Mo2STe3 (Pmc21), sheet, 1 layer by optB88-vdW (remark: doubtful) → valence band maximum below the vacuum level 4.79 eV
BiSbSe₂Te (No. 160), nanosheet, 3-layer by PBE+D3(BJ) → nearest-neighbor distance averaged over all atoms 2.904 angstrom, geometric thickness (center to center of the outermost atoms) 26.48 angstrom, average layer spacing d_avg 9.634 angstrom